Calculated properties

In2GaB3N3P3 (P31m); PBE+D3(BJ) (remark: doubtful: it includes the strain energy of another functional's geometry); energy of mixing from InBNP and GaBNP in the P3m1 structure: -1.979 meV/atom